formula; theory; remark; electronic energy change of the reaction, ΔE [eV]; Gibbs reaction energy at 200 °C, all gases at 1 bar each [eV]; Gibbs reaction energy at 300 °C, all gases at 1 bar each [eV]; Gibbs reaction energy at 400 °C, all gases at 1 bar each [eV]
reaction Ti(N(CH3)2)2Cl2(g) + 3 SiH3Cl(g) → TiSi2(s) + 2 CH3NCH2(g) + SiCl2(g) + 4 H2(g) + 3 HCl(g); r2SCAN+rVV10//rev-vdW-DF2; this method missed its lab check, putting depositions too far uphill; 7.09; 3.02; 2.28; 1.54